{"compound": "Ag6 Al2 Ta1", "space_group": "P4/nmm", "method": "r²SCAN", "calculated E_gap [eV]": 0.0}
{"compound": "B2 S4 Sr1", "space_group": "R-3", "method": "HSE", "calculated E_gap [eV]": 3.9}